crystal, case, functional, remark, result
GaAs, "B_Ga-Sn_Ga pair, charge +1, atom: Sn with 4 As at 2.59 to 2.63 Å, part of the defect", HSE06 ΔSCF on r2SCAN geometries, "such values missed their lab check, which had only other elements; one k-point can split like atoms by about 0.3 eV", core-level Sn 3d binding-energy shift (relative to Sn on Ga's site at charge +1) -0.01 eV
GaN, "In_Ga-Sn_Ga pair, charge +1, atom: Sn with 4 N at 2.04 to 2.05 Å, part of the defect", PBEsol ΔSCF on r2SCAN geometries, "such values missed their lab check, which had only other elements", core-level Sn 3d binding-energy shift (relative to Sn on Ga's site at charge +1) -0.04 eV
baddeleyite-type HfO2, "Sn_Hf-Ta_Hf pair, charge -1, atom: Sn with 7 O at 2.12 to 2.58 Å, part of the defect", HSE06 ΔSCF on r2SCAN geometries, "such values missed their lab check, which had only other elements", core-level Sn 3d binding-energy shift (relative to Sn on Hf's site at charge 0) -2.23 eV